Calculated properties

r2SCAN run on RuZnLaSrO6 in Pc, No. 7 finished: shear modulus = 62 GPa, tensile modulus = 164 GPa
PBEsol run on tantalum(II) oxide (TaO) in Pm-3m, No. 221 finished: shear modulus = 180 GPa, tensile modulus = 447 GPa
r2SCAN+rVV10 run on K2Te3 in Pnma finished: shear modulus = 10 GPa, tensile modulus = 25 GPa
r2SCAN run on Co21Al2B6 in Fm-3m finished: shear modulus = 93 GPa, tensile modulus = 246 GPa
r2SCAN+rVV10 run on Na8Cd in I4/mmm finished: shear modulus = 4 GPa, tensile modulus = 10 GPa
r2SCAN+rVV10 run on Ga2CaSi2O8 in P-1, No. 2 finished: shear modulus = 38 GPa, tensile modulus = 98 GPa
r2SCAN run on CuSbTe in Pmn2_1, No. 31 finished: shear modulus = 21 GPa, tensile modulus = 56 GPa
r2SCAN run on CuMgY4 in F-43m, No. 216 finished: shear modulus = 22 GPa, tensile modulus = 58 GPa
r2SCAN+rVV10 run on VZn2BiO6 in P-1, No. 2 finished: shear modulus = 35 GPa, tensile modulus = 93 GPa
r2SCAN run on Ga4Mg2Si5O18 in Cccm, No. 66 finished: shear modulus = 48 GPa, tensile modulus = 127 GPa
r2SCAN run on Cs3BP2 in C2/c finished: shear modulus = 7 GPa, tensile modulus = 18 GPa
r2SCAN run on Mn5Ga2Si in I4/mmm finished: shear modulus = 85 GPa, tensile modulus = 209 GPa